* GaN, Mg substituting for Ga adjacent to a N vacancy (Mg_Ga–V_N), most favourable atomic arrangement for each defect charge: HSE (remark: its two charges lie on unlike sites or axes; not checked against measurements) E(2+/0) - E_VBM 0.81 eV, dε(+2/0)/dP, referenced to the VBM -37 meV/GPa, ∂(E_CBM − ε(+2/0))/∂P 75 meV/GPa
* Al adatom on a freestanding GaS monolayer: dielectric-dependent range-separated hybrid r²SCAN (remark: the defect holds the carrier little better than the perfect sheet does; such values missed their lab check) E(2+/+) - E_VBM 0.16 eV, E_CBM - E(2+/+) 4.13 eV, vacuum-referenced (+2/+1) charge transition level -7.18 eV
* interstitial oxygen in amorphous indium gallium zinc oxide (In:Ga:Zn = 2:1:1), at a site where it relaxes in charge state 0 to a peroxide ion, with O–In bonds of 2.25, 2.27 and 2.28 Å on one O and 2.15 and 2.59 Å on the other: HSE (remark: a learned potential made the glass; not checked against measurements, and a related check on crystals missed; one site in one model) E(0/2-) - E_VBM 1.23 eV
* Ga on Sn's site in free-standing monolayer 1T-SnSe2: r²SCAN+rVV10 (remark: such values missed their lab check) E(2+/+) - E_VBM -0.13 eV, E_CBM - E(2+/+) 1.24 eV, vacuum-referenced (+2/+1) charge transition level -6.47 eV, E(+/-) - E_VBM 0.45 eV, E_CBM - E(+/-) 0.65 eV, vacuum-referenced (+1/-1) charge transition level -5.88 eV
* C interstitial inside the layer of free-standing monolayer 2H-WS₂: dielectric-dependent range-separated hybrid r²SCAN (remark: the same atoms are lower as another defect; such values missed their lab check) E(2+/0) - E_VBM 0.49 eV, E_CBM - E(2+/0) 2.44 eV, vacuum-referenced (+2/0) charge transition level -5.94 eV
* wurtzite CdS, Ag substituting for Cd (Ag_Cd): HSE (remark: less sure for a partly filled d or f shell; a lower state may be missing) E(0/-) - E_VBM 0.57 eV, E_CBM - E(0/-) 1.66 eV [observed: CdS (P63mc): defect level above the valence band = 260 meV (for Ag, acceptor)]
* monoclinic HfO₂, F substituting for O adjacent to an interstitial H atom (F_O–Hᵢ), O site type: 3 × Hf at mean 2.08 Å, spin polarization 0 μB at q = 0 and 1 μB at q = -1: HISS (remark: one charge is never the lowest (negative U); this method missed its lab check) E(0/-) - E_VBM 6.42 eV, E_CBM - E(0/-) 0.15 eV
* Si, substitutional Al adjacent to substitutional In (Al_Si–In_Si), most favourable atomic arrangement for each defect charge: r²SCAN (remark: the pair may not be bound; one charge would lose its carrier to a band) E(-/2-) - E_VBM 0.92 eV, dε(-1/-2)/dP, referenced to the VBM -2 meV/GPa, ∂(E_CBM − ε(-1/-2))/∂P -16 meV/GPa
* O_Bi in free-standing monolayer BiOCl: r²SCAN+rVV10 (remark: the same atoms are lower as another defect; such values missed their lab check) E(2+/0) - E_VBM -0.19 eV, E_CBM - E(2+/0) 3.38 eV, vacuum-referenced (+2/0) charge transition level -7.90 eV
* baddeleyite (ZrO₂), Ru substituting for Zr (Ru_Zr), most favourable atomic arrangement for each defect charge: HSE (remark: not checked against measurements) E(+/0) - E_VBM 1.90 eV, dε(+1/0)/dP, referenced to the VBM -1 meV/GPa, ∂(E_CBM − ε(+1/0))/∂P -3 meV/GPa
* interstitial oxygen in amorphous indium gallium zinc oxide (In:Ga:Zn = 2:3:1), peroxide site, bond lengths at q = 0: O–In 2.10 and 2.13 Å on one end, O–Ga 1.91 Å and O–In 2.33 Å on the other: r²SCAN (remark: a learned potential made the glass; not checked against measurements, and a related check on crystals missed; one site in one model) E(0/2-) - E_VBM 0.70 eV
* CuAu-ordered AlGaAs₂, Pb substituting for Al (Pb_Al), ordered alloy: r²SCAN with HSE06 band edges (remark: spin-orbit coupling matters here, and is left out; a charge may not be stable; this method missed its lab check) E(0/-) - E_VBM 1.80 eV, E_CBM - E(0/-) 0.04 eV
* oxygen interstitial (O_i) in amorphous In₂O₃, mean across sites: HSE (remark: a learned potential made the glass; not checked against measurements, and a related check on crystals missed) E(0/2-) - E_VBM 1.51 eV
* beta-SiC, Ir substituting for Si (Ir_Si): HSE (remark: spin-orbit coupling matters here, and is left out; less sure for a partly filled d or f shell) E(+/0) - E_VBM 1.86 eV, E_CBM - E(+/0) 0.37 eV
* ZrHfO₄ [Cmmm], S substituting for O (S_O), 4j site coordinated to 2 Hf and 1 Zr atoms, average bond length 2.10 Å: HSE (remark: an unsure finite-size correction; the host's gap may be too narrow) E(6+/4+) - E_VBM 1.87 eV, E_CBM - E(6+/4+) 3.45 eV
* beta-Si₃N₄, Pt substituting for Si (Pt_Si): r²SCAN with HSE06 band edges (remark: spin-orbit coupling matters here, and is left out; less sure for a partly filled d or f shell; the host's gap may be too narrow) E(+/0) - E_VBM 1.17 eV, E_CBM - E(+/0) 4.60 eV, E(0/-) - E_VBM 2.28 eV, E_CBM - E(0/-) 3.49 eV
* ferroelectric NbLiO₃, Ti substituting for Nb (Ti_Nb): G0W0@r²SCAN + r²SCAN relaxation energies (remark: less sure for a partly filled d or f shell; the host's gap is unsure; not converged with the cell's size; not checked against measurements) E(3+/2+) - E_VBM 1.24 eV
* β-Ga2O3 [C2/m], N on O's site next to Ti on Ga's site, in its lowest form at each charge: DD-r²SCAN (remark: the pair may not be bound; not checked against measurements) E(2+/+) - E_VBM 1.77 eV, dε(+2/+1)/dP, referenced to the VBM -10 meV/GPa, ∂(E_CBM − ε(+2/+1))/∂P 55 meV/GPa
* BN [F-43m], C on N's site next to a vacancy of B, in its lowest form at each charge: DD-r²SCAN (remark: not checked against measurements) E(0/-) - E_VBM 2.50 eV, dε(0/-1)/dP, referenced to the VBM 1 meV/GPa, ∂(E_CBM − ε(0/-1))/∂P 2 meV/GPa
* a vacancy of S beside a vacancy of S across the layer in free-standing monolayer GeS (puckered): rev-vdW-DF2 (remark: an unsure charge correction; such values missed their lab check) E(-/2-) - E_VBM 1.69 eV, E_CBM - E(-/2-) -0.03 eV, vacuum-referenced (-1/-2) charge transition level -3.47 eV
* rutile SnO2 [P42/mnm], Zn on Sn's site, in its lowest form at each charge: HSEsol (remark: not checked against measurements) E(-/2-) - E_VBM 1.16 eV, dε(-1/-2)/dP, referenced to the VBM 0 meV/GPa, ∂(E_CBM − ε(-1/-2))/∂P 54 meV/GPa
* C [Fd-3m], Ge on C's site next to a vacancy of C, net spin 1 μB at charge +1 and 2 μB at charge 0: HSE E(+/0) - E_VBM 0.38 eV, E_CBM - E(+/0) 4.92 eV
* α-Al₂O₃ [R3̄c], Co substituting for Al (Co_Al), most favourable atomic arrangement for each defect charge: DD-r²SCAN (remark: not checked against measurements) E(+/0) - E_VBM 1.71 eV, dε(+1/0)/dP, referenced to the VBM 4 meV/GPa, ∂(E_CBM − ε(+1/0))/∂P 46 meV/GPa
* Se on W's site in free-standing monolayer 2H-WSe2: dielectric-dependent range-separated hybrid r²SCAN (remark: such values missed their lab check) E(+/0) - E_VBM 0.47 eV, E_CBM - E(+/0) 2.10 eV, vacuum-referenced (+1/0) charge transition level -5.29 eV, E(0/-) - E_VBM 1.57 eV, E_CBM - E(0/-) 1.01 eV, vacuum-referenced (0/-1) charge transition level -4.20 eV
* B-Nb2O5 [C2/c], As on Nb's site: DD-RSH-CAM (remark: the carriers may be the host's own; a charge may not be stable) E(4+/3+) - E_VBM 1.68 eV, E_CBM - E(4+/3+) 3.29 eV, E(3+/+) - E_VBM 1.87 eV, E_CBM - E(3+/+) 3.10 eV, E(+/0) - E_VBM 1.91 eV, E_CBM - E(+/0) 3.06 eV
* Si_In in free-standing monolayer InSe: r²SCAN+rVV10 (remark: depends on the cell's size; such values missed their lab check) E(0/-) - E_VBM 2.34 eV, E_CBM - E(0/-) -0.27 eV, vacuum-referenced (0/-1) charge transition level -3.93 eV
* hafnon (HfSiO₄), S substituting for O (S_O): HSE (remark: the host's gap may be too narrow) E(4+/2+) - E_VBM 1.36 eV, E_CBM - E(4+/2+) 5.85 eV, E(2+/0) - E_VBM 1.77 eV, E_CBM - E(2+/0) 5.44 eV, E(0/2-) - E_VBM 6.11 eV, E_CBM - E(0/2-) 1.10 eV
* AlAs, bismuth at the aluminum position: HSE (remark: spin-orbit coupling matters here, and is left out) E(2+/+) - E_VBM 0.55 eV, E_CBM - E(2+/+) 1.54 eV, E(+/0) - E_VBM 1.07 eV, E_CBM - E(+/0) 1.02 eV
* Al₇GaN₈ [Cm], interstitial Co atom (Coᵢ), ordered alloy: r²SCAN with HSE06 band edges (remark: a lower state may be missing; less sure for a partly filled d or f shell; an unsure finite-size correction; the host's gap may be too narrow) E(3+/2+) - E_VBM 0.82 eV, E_CBM - E(3+/2+) 4.41 eV
* hexagonal La2O3 [P-3m1], Y on La's site, in its lowest form at each charge: HSE (remark: not checked against measurements) E(0/-) - E_VBM 5.14 eV, dε(0/-1)/dP, referenced to the VBM 24 meV/GPa, ∂(E_CBM − ε(0/-1))/∂P -19 meV/GPa
* ZnO, Pd substituting for Zn (Pd_Zn): HSE (remark: less sure for a partly filled d or f shell; a charge may not be stable; the host's gap may be too narrow) E(0/-) - E_VBM 2.44 eV, E_CBM - E(0/-) 0.10 eV
* free-standing 2H-phase MoSe₂ monolayer with one Se atom replaced by CH: dielectric-dependent range-separated hybrid r²SCAN (remark: such values missed their lab check) E(0/-) - E_VBM 0.77 eV, E_CBM - E(0/-) 1.66 eV, vacuum-referenced (0/-1) charge transition level -5.21 eV